{"formula": "orthorhombic Mn2FeCoNi8", "sg": "#69", "xc": "MACE-MPA-0 (machine-learned potential)", "remark": "not the ground state", "cell volume per atom [Å^3/atom]": 11.4}
{"formula": "orthorhombic HfSn2GeO8", "sg": "#47", "xc": "DFT-PBEsol", "electron effective mass m* [m_e]": 0.24}
{"formula": "rhombohedral Cd3Zn4Te7", "sg": "#160", "xc": "HSEsol+SOC", "calculated E_g (direct) [eV]": 1.373}
{"formula": "hexagonal Fe3Ni3SbAs2", "sg": "#189", "xc": "DFT-PBEsol", "remark": "not the ground state", "B_0 [GPa]": 152}
{"formula": "15R-ZnS", "sg": "R3m", "case": "+4.5% biaxial strain in the (0001) plane", "experiment": "unstrained ZnS (zinc blende, F-43m): band gap 3.68 eV (direct, bulk)", "xc": "HSEsol", "remark": "doubtful: a label or description may not fit the structure that was computed", "calculated E_g (direct) [eV]": 2.858}
{"formula": "tetragonal V2Se", "sg": "#129", "case": "constrained to the V2Te lattice", "xc": "HSE03+SOC", "electronic density of states near the Fermi level (within about 0.2 eV) [states/eV per atom]": 0.688}
{"formula": "tetragonal PtCu2In", "sg": "#123", "xc": "DFT-PBEsol", "softest optical mode frequency at q = 0 (negative if unstable) [cm⁻¹]": 103.7, "e-ph resistivity at 300 K (I ∥ ab) [μΩ-cm]": 7.825, "ρ_ph(300 K) along c [μΩ-cm]": 14.19, "EPC constant λ": 0.342, "electron mean free path at 300 K [nm]": 11.45}
{"formula": "rhombohedral CdGaAsSe", "sg": "#160", "xc": "DFT-HSE06", "cell volume per atom [Å^3/atom]": 25.7}
{"formula": "orthorhombic Ga2AlAs3", "sg": "#20", "xc": "DFT-r2SCAN", "cell volume per atom [Å^3/atom]": 22.8}
{"formula": "InAlBP3", "sg": "Cm", "xc": "PET-OMAD-S (machine-learned potential)", "Debye characteristic temperature from elastic data [K]": 454.5}
{"formula": "tetragonal CdSnZn2Te4", "sg": "#82", "xc": "DFT-PBEsol", "harmonic mean of the directional hole effective masses [m_e]": 0.465}
{"formula": "InGaTe2", "sg": "I4/mcm", "case": "-1.5% uniaxial strain along [100], other dimensions held", "xc": "DFT-PBEsol", "remark": "without LO-TO splitting", "maximum zone-center phonon frequency (no LO-TO splitting) [cm⁻¹]": 219}